First-principles data

K$_{4}$CdP$_{2}$ in R$\bar{3}$m, #166, +1.6% uniaxial deformation along [11$\bar{2}$0], cell otherwise fixed by r²SCAN => average nearest-neighbor distance 2.917 Å, minimum distance from K to its nearest neighbors 3.237 Å, first-shell K bond distance (max.) 4.002 Å
Sb$_{4}$SeTe$_{5}$ in P1, #1, +3% equibiaxial strain in (100), other strain components zero by r2SCAN+D3(BJ) => average nearest-neighbor distance 2.942 Å, minimum distance from Sb to its nearest neighbors 2.733 Å, first-shell Sb bond distance (max.) 3.322 Å
barium boride in Pm$\bar{3}$m, #221, +3% equibiaxial strain in (111), other strain components zero by PBEsol => average nearest-neighbor distance 1.978 Å, minimum distance from B to its nearest neighbors 1.786 Å, first-shell B bond distance (max.) 1.808 Å
Co6PdGaN2 in P4/mmm, +3% shear strain between [110] and [001] by PBEsol => average nearest-neighbor distance 1.999 Å, minimum distance from Ga to its nearest neighbors 2.539 Å, first-shell Ga bond distance (max.) 2.624 Å
Mo$_{3}$TlTe$_{3}$ in P6$_{3}$/m, #176, +1.5% uniaxial deformation along [11$\bar{2}$0], cell otherwise fixed by PBEsol => average nearest-neighbor distance 2.835 Å, minimum distance from Mo to its nearest neighbors 2.639 Å, first-shell Mo bond distance (max.) 2.849 Å
HfTiN2 in P-6m2, -3% biaxial strain in the (11-20) plane, other dimensions held by PBEsol => average nearest-neighbor distance 2.101 Å, minimum distance from Hf to its nearest neighbors 2.157 Å, first-shell Hf bond distance (max.) 2.180 Å
zirconium disulphide, nanosheet, constrained to the SnS$_{2}$ lattice by LDA => average nearest-neighbor distance 2.537 Å, thickness excluding van der Waals radii 2.877 Å, ⟨d⟩ from the Zr site to its 6 NNs 2.537 Å
Si$_{3}$As$_{4}$ in P31c, #159, -3.6% equibiaxial strain in (0001), other strain components zero by PBEsol => average nearest-neighbor distance 2.346 Å, minimum distance from As to its nearest neighbors 2.330 Å, first-shell As bond distance (max.) 2.417 Å
VSnPtSe$_{6}$ in P3m1, #156, +1.5% uniaxial deformation along [11$\bar{2}$0], cell otherwise fixed by rev-vdW-DF2 => average nearest-neighbor distance 2.596 Å, minimum distance from V to its nearest neighbors 2.553 Å, first-shell V bond distance (max.) 2.587 Å
Ta$_{3}$VO$_{10}$ in Pm, #6, constrained to the Ta$_{3}$NbO$_{10}$ lattice by LDA => average nearest-neighbor distance 1.865 Å, ⟨d⟩ from the V site to its 6 NNs 1.938 Å
Co2GeSi in P21, +2.4% uniaxial strain along [001], other dimensions held by PBEsol => average nearest-neighbor distance 2.326 Å, minimum distance from Si to its nearest neighbors 2.307 Å, first-shell Si bond distance (max.) 2.843 Å
SrCu$_{2}$As$_{2}$ in P$\bar{3}$m1, #164, +2.4% equibiaxial strain in (0001), other strain components zero by r²SCAN => average nearest-neighbor distance 2.558 Å, minimum distance from Cu to its nearest neighbors 2.403 Å, first-shell Cu bond distance (max.) 2.488 Å